First-principles data

When WIr2Al (P4/mmm) is calculated with PET-MAD-S 1.6 (machine-learned potential), the shear modulus (VRH average) is 148.7 GPa, the aggregate Young's modulus Y (VRH) is 368.3 GPa, the elastic constant C11 is 474.2 GPa, the elastic constant C12 is 83.63 GPa, the elastic constant C13 is 163.4 GPa and the elastic constant C33 is 347.5 GPa.
When NbVB2 (Pm) is calculated with PBEsol, the electronic density of states near the Fermi level (within about 0.4 eV) is 0.303 states/eV per atom and the enthalpy of mixing ΔH_mix from the Cmcm end members NbB and VB is 44.90 meV/atom.